Calculated properties

According to r²SCAN on HSE06 geometries, boron in an interstitial position (B_i) in 4H-SiC [P63mc, no. 186] (4H polytype, charge 0, spin 1/2, about Cs symmetry) (remark: this charge is never the stable one) has a total spin population on the B atoms of 0.06 electrons, a total spin population on the C atoms of 0.64 electrons and a total spin population on the Si atoms of 0.29 electrons. At the DD-PBE0 on HSE06 geometries level, a silicon–boron defect pair (Si_i–B_Si) in diamond cubic Si (charge 0, spin 1/2, about Cs symmetry) (remark: this charge is never the stable one) shows a total spin population on the B atoms of 0.32 electrons and a total spin population on the Si atoms of 0.68 electrons.